Crystal  Symmetry  System  Theory  CO adsorption energy from relaxation with a machine-learned potential [eV]
cubic Ag2MoO4  -  (100) facet  learned potential, on a structure that it relaxed and DFT didn't  -0.22
rhombohedral NbSBr  R3m  (11-20) facet  learned potential, on a structure that it relaxed and DFT didn't  -0.88
Ag3SBr  Fmm2  (100) surface  learned potential, on a structure that it relaxed and DFT didn't  -0.38
Rh3Zn2Ge  P-3m1  (10-12) surface  learned potential, on a structure that it relaxed and DFT didn't  -1.73